PdIrY₂C (space group P4/mmm)
functional: DFT (r2SCAN)
color coordinate L*: 72
redness (a*): 1
CIELAB yellow-blue coordinate b*: 7
chroma (C*_ab): 7

Nb3Fe8Al (space group P3m1)
functional: r2SCAN + spin-orbit coupling
MCA constant: -0.16 MJ/m³
anisotropy energy E_ani: -0.020 meV per magnetic atom
μ₀M_spin: 1.17 T

LaRu2Ga5 (space group Immm)
functional: DFT (r2SCAN)
resistivity–mean free path product along the worst axis: 27.4 ×10⁻¹⁶ Ω m²

Ga₁₂Pt₇Sr₂ (space group P-6)
functional: DFT (r2SCAN)
resistivity–mean free path product along the worst axis: 48.3 ×10⁻¹⁶ Ω m²

YIr2AlB (space group Cmcm)
functional: DFT (r2SCAN)
σ_abs/V for a small spherical nanoparticle in water at λ = 400–700 nm: 17 μm²/μm³
σ_abs/V for a small spherical nanoparticle in water at λ = 700–1350 nm: 7.3 μm²/μm³

Zn₄Zr₅Sc (space group P4/mmm)
functional: DFT (r2SCAN)
partial DOS of Sc 3d states at E_F per eV and Sc atom: 0.74
partial DOS of Zr 4d states at E_F per eV and Zr atom: 0.58
partial DOS of Zn 3d states at E_F per eV and Zn atom: 0.006

NbNaK₂OF₅ (space group I4mm)
functional: DFT (r2SCAN)
ΔE_f: -3.08 eV/atom

lithiophilite (lithium manganese phosphate)
functional: r2SCAN+U shifted to the HSE06 gap
photon energy at which the direct absorption coefficient reaches 1 μm⁻¹: 6.15 eV
computed offset of the absorption onset above the band gap: 0.80 eV
photon energy at which the direct absorption coefficient reaches 10 μm⁻¹: 7.42 eV
optical absorption coefficient for vertical transitions at a wavelength of 589 nm: 0.00 per μm
η_max of an ideal 0.5 μm thick solar cell (direct transitions only): 0.0 %